First-principles data

We ran ωB97X-D3(BJ) on gaseous FNO2⁻ (doublet, much stretched, anion of: nitryl fluoride) and found that its N Hirshfeld charge is 0.10 e, its charge on each oxygen atom by Hirshfeld partitioning is -0.27 e, its F Hirshfeld charge is -0.56 e, its integrated spin density on the N atom (Hirshfeld partitioning) is 0.41, its Hirshfeld spin population on each O atom is 0.18 and its integrated spin density on the F atom (Hirshfeld partitioning) is 0.23.
We ran ωB97X-D3(BJ) on gaseous NFCl⁻ (triplet, in loosely held pieces, anion of: chlorofluoronitrogen) (remark: a ground state's spin is unsure) and found that its N Hirshfeld charge is -0.06 e, its F Hirshfeld charge is -0.05 e, its Cl Hirshfeld charge is -0.89 e, its integrated spin density on the N atom (Hirshfeld partitioning) is 1.69, its integrated spin density on the F atom (Hirshfeld partitioning) is 0.26 and its integrated spin density on the Cl atom (Hirshfeld partitioning) is 0.06.